First-principles data

- BiBaTlTeO6 [P4/nmm]: hybrid DFT (HSE06) computed least direct gap 3.15 eV, computed band gap with spin-orbit coupling 2.40 eV
- K16CoMo7O32 [Pm]: r2SCAN+U (remark: the magnetic order is undecided) largest atomic moment 0.58 μB, magnetisation 0.01 T, lead of parallel spins over the best other order 0.0 meV per magnetic atom
- Ti4Sb3O2 [P4/mmm]: DFT (r2SCAN) shear modulus 28 GPa, Young's modulus 76 GPa
- Ta3CN2 [P-62m]: DFT (r2SCAN) magnetic moment 0.00 μB/atom
- GaRbSe3 [P21/c]: hybrid DFT (HSE06) computed band gap 2.55 eV
- Sn8Zn8Cu16OTe7Se24 [P1]: HSEsol density 5.81 g/cm³
- LiNiBi [P-62m]: DFT (r2SCAN) volume 18.1 Å³/atom
- HgLi2GeSe4 [Pna21]: hybrid DFT (HSE06) computed least direct gap 2.28 eV, computed band gap with spin-orbit coupling 2.15 eV [lab value: HgLi2GeSe4 (orthorhombic, Pmn21): band gap = 2.27 eV]